Computed values

At the WC level, CuAg (space group No. 187) shows a density of states within about 0.2 eV of the Fermi energy of 0.313 states/eV per atom and a mean magnitude of the group velocity on the Fermi surface of 11.02 10⁵ m/s. According to HSE06, orthorhombic V₂O₅ (space group No. 59) (biaxially strained by +1% in the (001) plane, cell otherwise fixed) has a calculated energy gap of 3.36 eV. In the lab, unstrained V2O5 (Pmmn) shows a band gap of 2.2 eV (indirect). At the rVV10 level, Cu₅Al₃ (space group No. 65) shows a density of states within about 0.2 eV of the Fermi energy of 0.226 states/eV per atom. At the HSE06 level, Sn₃Ge₂C (space group No. 119) (remark: without LO-TO splitting) shows a maximum zone-center phonon frequency (no LO-TO splitting) of 466 cm-1. At the r2SCAN+rVV10 level, Au₂WS₄ (space group No. 121) shows a minimum optical phonon frequency ω_min at the Γ point (imaginary modes negative) of 35.01 cm-1. At the PET-OMat-S (machine-learned potential) level, Rb₂PdH₂ (space group No. 139) shows a formation enthalpy of -0.24 eV atom⁻¹. At the BLYP level, NaMgBN2 (space group I-4m2) shows a mean atomic volume of 15.3 Å³/atom. According to r2SCAN+rVV10, Y₃Ru₂Cu (space group No. 123) has a calculated energy gap of 0.00 eV.